Calculated properties

tin dioxide (SnO$_2$), ultrathin sheet, at the lattice parameters of PtO$_2$ by LDA → IP 8.9 eV
ScInCrO5 (Cmc21) by PBE+U → maximum site-projected spin moment 2.170 μB
orthorhombic HfVB$_2$ (Pmn2$_1$) by PET-OMAD-S (machine-learned potential) → volume per atom 11 Å3/atom
hexagonal magnesium telluride (MgTe) (P6$_3$mc) by PBE → harmonic average of the effective mass of holes over crystal directions 0.456 mₑ